First-principles data

compound	symmetry	case	theory	remark	result	experimental value
In3Al2GaP3As3	Cm	-2% uniaxial strain along [001]	PBEsol	-	mean electron effective mass 0.08 electron masses	-
kesterite CZTSe	-	-2.25% biaxial strain in the (001) plane, other dimensions held	PBEsol	-	energy relative to the unstrained cell 11.74 meV/atom	-
WMoS4	-	sheet, +1% uniaxial strain in its plane, at right angles to a shortest lattice vector	HSE03	-	electron affinity 4.0 eV	-
tetragonal LuTlTe2	No. 140	-	PBEsol	-	density 8.142 g/cm³; mean distance to the nearest neighbour 3.071 Å; lattice constant a 8.279 Å; lattice constant c 7.552 Å; mean distance from the Lu site to its 4 nearest neighbours 2.910 Å	LuTlTe2 (α-NaFeO2 type, R-3m): density = 7.73 g/cm³ (X-ray density)
monoclinic In2Al5PAs6	No. 8	+3.6% shear strain between [100] and [010]	PBE	-	hole mass (harmonic mean over directions) 0.191 m_e; energy relative to the unstrained cell 2.872 meV/atom; shear stress 1.035 GPa	-
rhombohedral BaAs2V2O8	No. 148	-	PBE+U	-	formation energy -2.3 eV per atom	-
CdTeMoO6	-	2D sheet, +3% uniaxial strain in its plane, at right angles to a shortest lattice vector, other dimensions held	PBEsol	-	ionization potential 8.0 eV	-
tetragonal ordered ZnS0.5Se0.5	No. 115	-1.5% uniaxial strain along [100]	HSE06@PBE	-	calculated band gap 2.7 eV	-
SrSc2ZrO6	R32	-	LDA	-	calculated band gap 3.1 eV	-
cubic YHF	No. 216	at 8 GPa	LDA	doubtful; without LO-TO splitting	highest zone-center phonon frequency 1069 cm⁻¹	-
rhombohedral ordered RuGe0.75Si0.25	No. 146	+1% biaxial strain in the (11-20) plane	optB88-vdW	doubtful: the gap is so narrow that the bands may be crossed or inverted	calculated band gap 0.1 eV	-
monoclinic TaNb5C3N3	No. 8	-	SevenNet-0 (machine-learned potential)	-	lowest optical phonon at the zone centre (negative if imaginary) 28.46 cm⁻¹	-